Cs2NaYBr6 in P21/c was studied in r²SCAN+rVV10, where its per-atom electron population of the occupied Cs(5p) states equals 6.0, its cesium 5p band centre (filled states only, valence band top at zero) equals -6.49 eV, its per-atom electron population of the occupied Y(4d) states equals 1.7, its per-atom electron population of the occupied Br(4p) states equals 5.6 and its bromine 4p band centre (filled states only, valence band top at zero) equals -1.08 eV.
Within r²SCAN, Tm4(Te4O10)(SO4)4 in P-1 is found to have a per-atom electron population of the occupied S(3p) states of 1.2, a sulfur 3p band centre (filled states only, valence band top at zero) of -6.37 eV, a per-atom electron population of the occupied O(2p) states of 4.9 and an oxygen 2p band centre (filled states only, valence band top at zero) of -2.60 eV.
C6H4Cl2N2Ni in Pnma was studied in r²SCAN+rVV10, where its per-atom electron population of the occupied H(1s) states equals 0.7, its hydrogen 1s band centre (filled states only, valence band top at zero) equals -6.12 eV, its per-atom electron population of the occupied Cl(3p) states equals 5.6 and its chlorine 3p band centre (filled states only, valence band top at zero) equals -2.44 eV.
Sr2CaSnO in P4/mmm was studied in r²SCAN+rVV10, where its per-atom electron population of the occupied Sn(5s) states equals 1.7, its tin 5s band centre (filled states only, Fermi level at zero) equals -7.06 eV, its per-atom electron population of the occupied Sn(5p) states equals 4.5, its tin 5p band centre (filled states only, Fermi level at zero) equals -1.65 eV, its per-atom electron population of the occupied O(2p) states equals 5.4 and its oxygen 2p band centre (filled states only, Fermi level at zero) equals -4.74 eV.
TlFeUSe3 in Cmcm was studied in r²SCAN+rVV10, where its per-atom electron population of the occupied Tl(6s) states equals 1.9, its thallium 6s band centre (filled states only, Fermi level at zero) equals -5.45 eV, its per-atom electron population of the occupied Tl(6p) states equals 0.9, its per-atom electron population of the occupied Fe(3d) states equals 6.5, its iron 3d band centre (filled states only, Fermi level at zero) equals -3.35 eV and its per-atom electron population of the occupied U(6d) states equals 2.6.
V6RhSn in Pm-3 was studied in r²SCAN, where its per-atom electron population of the occupied V(3d) states equals 4.0, its vanadium 3d band centre (filled states only, Fermi level at zero) equals -1.68 eV, its per-atom electron population of the occupied Rh(4d) states equals 8.2, its rhodium 4d band centre (filled states only, Fermi level at zero) equals -3.56 eV, its per-atom electron population of the occupied Sn(5s) states equals 1.3 and its tin 5s band centre (filled states only, Fermi level at zero) equals -8.96 eV.
Within r²SCAN+U, Mn2AsO6 in P42/mnm is found to have a per-atom electron population of the occupied Mn(3d) states of 4.8, a manganese 3d band centre (filled states only, Fermi level at zero) of -4.96 eV, a per-atom electron population of the occupied As(4s) states of 0.7, an arsenic 4s band centre (filled states only, Fermi level at zero) of -11.22 eV, a per-atom electron population of the occupied As(4p) states of 1.1 and an arsenic 4p band centre (filled states only, Fermi level at zero) of -7.35 eV.
Ba2SbO2SI in P21/m was studied in r²SCAN+rVV10, where its per-atom electron population of the occupied O(2p) states equals 5.2, its oxygen 2p band centre (filled states only, valence band top at zero) equals -2.39 eV, its per-atom electron population of the occupied S(3p) states equals 5.1, its sulfur 3p band centre (filled states only, valence band top at zero) equals -1.25 eV, its per-atom electron population of the occupied I(5p) states equals 5.7 and its iodine 5p band centre (filled states only, valence band top at zero) equals -1.58 eV.
BaZn2(AsO4)2 in R-3 was studied in r²SCAN, where its per-atom electron population of the occupied Ba(5p) states equals 6.0, its barium 5p band centre (filled states only, valence band top at zero) equals -10.40 eV, its per-atom electron population of the occupied Zn(3d) states equals 9.9, its zinc 3d band centre (filled states only, valence band top at zero) equals -3.98 eV, its per-atom electron population of the occupied As(4s) states equals 0.5 and its arsenic 4s band centre (filled states only, valence band top at zero) equals -8.50 eV.
Within r²SCAN+rVV10, Cs3RbK4Cl8 in R-3m is found to have a per-atom electron population of the occupied Cs(5p) states of 6.0, a cesium 5p band centre (filled states only, valence band top at zero) of -5.85 eV, a per-atom electron population of the occupied Rb(4p) states of 6.0, a rubidium 4p band centre (filled states only, valence band top at zero) of -8.51 eV, a per-atom electron population of the occupied K(3p) states of 6.0 and a potassium 3p band centre (filled states only, valence band top at zero) of -10.85 eV.
Li2Ba2SbP in P-6m2 was studied in r²SCAN+rVV10, where its per-atom electron population of the occupied P(3p) states equals 4.9 and its phosphorus 3p band centre (filled states only, valence band top at zero) equals -1.36 eV.
NaSbBr2F4 in P42/m was studied in r²SCAN, where its per-atom electron population of the occupied Sb(5s) states equals 0.9, its antimony 5s band centre (filled states only, valence band top at zero) equals -8.78 eV, its per-atom electron population of the occupied Sb(5p) states equals 1.1, its antimony 5p band centre (filled states only, valence band top at zero) equals -4.74 eV, its per-atom electron population of the occupied Br(4p) states equals 5.3 and its bromine 4p band centre (filled states only, valence band top at zero) equals -0.88 eV.
Within r²SCAN, Ta5Rh in Cmmm is found to have a per-atom electron population of the occupied Ta(5d) states of 4.0, a tantalum 5d band centre (filled states only, Fermi level at zero) of -2.12 eV, a per-atom electron population of the occupied Rh(4d) states of 8.2 and a rhodium 4d band centre (filled states only, Fermi level at zero) of -3.47 eV.
Within r²SCAN+U, Fe4(PO4)3(OH)3 in C2/c is found to have a per-atom electron population of the occupied O(2p) states of 5.1 and an oxygen 2p band centre (filled states only, valence band top at zero) of -3.07 eV.
Within r²SCAN, SrSnWO6 in P-31c is found to have a per-atom electron population of the occupied Sn(5s) states of 0.6, a tin 5s band centre (filled states only, valence band top at zero) of -5.70 eV, a per-atom electron population of the occupied Sn(5p) states of 0.8, a tin 5p band centre (filled states only, valence band top at zero) of -3.54 eV, a per-atom electron population of the occupied W(5d) states of 3.0 and a tungsten 5d band centre (filled states only, valence band top at zero) of -3.81 eV.
Within r²SCAN, NbNi6In in P4/mmm is found to have a per-atom electron population of the occupied Nb(4d) states of 4.4, a niobium 4d band centre (filled states only, Fermi level at zero) of -3.56 eV, a per-atom electron population of the occupied Ni(3d) states of 8.9, a nickel 3d band centre (filled states only, Fermi level at zero) of -2.06 eV, a per-atom electron population of the occupied In(5s) states of 1.3 and an indium 5s band centre (filled states only, Fermi level at zero) of -6.86 eV.
C4H4O2N2 in P21/c was studied in r²SCAN+rVV10, where its per-atom electron population of the occupied C(2p) states equals 2.5, its carbon 2p band centre (filled states only, valence band top at zero) equals -5.73 eV, its per-atom electron population of the occupied H(1s) states equals 0.6, its hydrogen 1s band centre (filled states only, valence band top at zero) equals -6.80 eV, its per-atom electron population of the occupied O(2p) states equals 4.5 and its oxygen 2p band centre (filled states only, valence band top at zero) equals -3.01 eV.
TiV2O4 in Fd-3m was studied in r²SCAN+U, where its per-atom electron population of the occupied Ti(3d) states equals 2.0, its titanium 3d band centre (filled states only, valence band top at zero) equals -5.68 eV, its per-atom electron population of the occupied V(3d) states equals 3.5, its vanadium 3d band centre (filled states only, valence band top at zero) equals -1.54 eV, its per-atom electron population of the occupied O(2p) states equals 5.0 and its oxygen 2p band centre (filled states only, valence band top at zero) equals -5.61 eV.
ScPd9Sb2 in P4/mmm was studied in r²SCAN, where its per-atom electron population of the occupied Sb(5p) states equals 3.1 and its antimony 5p band centre (filled states only, Fermi level at zero) equals -5.05 eV.
Within r²SCAN, YSc4In5 in P4/mmm is found to have a per-atom electron population of the occupied Y(4d) states of 2.2, an yttrium 4d band centre (filled states only, Fermi level at zero) of -1.84 eV, a per-atom electron population of the occupied Sc(3d) states of 1.9, a scandium 3d band centre (filled states only, Fermi level at zero) of -1.47 eV, a per-atom electron population of the occupied In(5s) states of 1.2 and an indium 5s band centre (filled states only, Fermi level at zero) of -5.91 eV.
Within r²SCAN, ThP2N4 in C2 is found to have a per-atom electron population of the occupied Th(6d) states of 1.7, a thorium 6d band centre (filled states only, valence band top at zero) of -3.86 eV, a per-atom electron population of the occupied Th(5f) states of 0.6, a thorium 5f band centre (filled states only, valence band top at zero) of -2.50 eV, a per-atom electron population of the occupied P(3p) states of 1.7 and a phosphorus 3p band centre (filled states only, valence band top at zero) of -5.95 eV.
Ba2MgZn4Sn3 in P-4m2 was studied in r²SCAN, where its per-atom electron population of the occupied Sn(5p) states equals 4.0 and its tin 5p band centre (filled states only, Fermi level at zero) equals -2.42 eV.
Within r²SCAN, Rb3LaF7 in Cm is found to have a per-atom electron population of the occupied Rb(4p) states of 6.0, a rubidium 4p band centre (filled states only, Fermi level at zero) of -7.11 eV, a per-atom electron population of the occupied La(5d) states of 0.9, a lanthanum 5d band centre (filled states only, Fermi level at zero) of -1.80 eV, a per-atom electron population of the occupied La(4f) states of 0.2 and a lanthanum 4f band centre (filled states only, Fermi level at zero) of -1.12 eV.
In3Ga2Bi4 in C2/m was studied in r²SCAN+rVV10, where its per-atom electron population of the occupied In(5s) states equals 1.5, its indium 5s band centre (filled states only, Fermi level at zero) equals -4.55 eV, its per-atom electron population of the occupied In(5p) states equals 1.5, its per-atom electron population of the occupied Ga(4s) states equals 1.3, its gallium 4s band centre (filled states only, Fermi level at zero) equals -5.63 eV and its per-atom electron population of the occupied Ga(4p) states equals 1.9.
CrO(PO4) in Cc was studied in r²SCAN+U, where its per-atom electron population of the occupied Cr(3d) states equals 3.9, its chromium 3d band centre (filled states only, valence band top at zero) equals -4.17 eV, its per-atom electron population of the occupied P(3p) states equals 1.0, its phosphorus 3p band centre (filled states only, valence band top at zero) equals -5.51 eV, its per-atom electron population of the occupied O(2p) states equals 4.8 and its oxygen 2p band centre (filled states only, valence band top at zero) equals -3.37 eV.
AgZn6Ga8 in R-3 was studied in r²SCAN, where its per-atom electron population of the occupied Ag(4d) states equals 9.6, its silver 4d band centre (filled states only, Fermi level at zero) equals -5.99 eV, its per-atom electron population of the occupied Zn(3d) states equals 10, its zinc 3d band centre (filled states only, Fermi level at zero) equals -7.82 eV, its per-atom electron population of the occupied Ga(4s) states equals 1.3 and its gallium 4s band centre (filled states only, Fermi level at zero) equals -6.05 eV.
Within r²SCAN, TiNi2P2 in P-3m1 is found to have a per-atom electron population of the occupied Ti(3d) states of 3.0, a titanium 3d band centre (filled states only, Fermi level at zero) of -2.47 eV, a per-atom electron population of the occupied Ni(3d) states of 8.8, a nickel 3d band centre (filled states only, Fermi level at zero) of -2.69 eV, a per-atom electron population of the occupied P(3p) states of 3.9 and a phosphorus 3p band centre (filled states only, Fermi level at zero) of -4.79 eV.
CaPd5Au6 in Cmmm was studied in r²SCAN, where its per-atom electron population of the occupied Pd(4d) states equals 9.5, its palladium 4d band centre (filled states only, Fermi level at zero) equals -2.11 eV, its per-atom electron population of the occupied Au(5d) states equals 9.7 and its gold 5d band centre (filled states only, Fermi level at zero) equals -4.21 eV.
Within r²SCAN, Zr2Au3Al5 in Cmc21 is found to have a per-atom electron population of the occupied Zr(4d) states of 3.2, a zirconium 4d band centre (filled states only, Fermi level at zero) of -2.43 eV, a per-atom electron population of the occupied Au(5d) states of 9.5, a gold 5d band centre (filled states only, Fermi level at zero) of -6.47 eV, a per-atom electron population of the occupied Al(3p) states of 2.4 and an aluminum 3p band centre (filled states only, Fermi level at zero) of -4.06 eV.
Y8RuIn2 in C2/m was studied in r²SCAN, where its per-atom electron population of the occupied In(5p) states equals 2.6 and its indium 5p band centre (filled states only, Fermi level at zero) equals -1.82 eV.
La8IrZn2 in C2/m was studied in r²SCAN, where its per-atom electron population of the occupied La(5d) states equals 2.4, its lanthanum 5d band centre (filled states only, Fermi level at zero) equals -1.29 eV, its per-atom electron population of the occupied La(4f) states equals 0.1, its lanthanum 4f band centre (filled states only, Fermi level at zero) equals -1.10 eV, its per-atom electron population of the occupied Ir(5d) states equals 8.0 and its iridium 5d band centre (filled states only, Fermi level at zero) equals -2.68 eV.
Tl4Sc3PaTe8 in R-3m was studied in r²SCAN+rVV10, where its per-atom electron population of the occupied Tl(6s) states equals 1.9, its thallium 6s band centre (filled states only, Fermi level at zero) equals -6.06 eV, its per-atom electron population of the occupied Tl(6p) states equals 1.1, its per-atom electron population of the occupied Sc(3d) states equals 1.7, its scandium 3d band centre (filled states only, Fermi level at zero) equals -3.03 eV and its per-atom electron population of the occupied Pa(6d) states equals 2.6.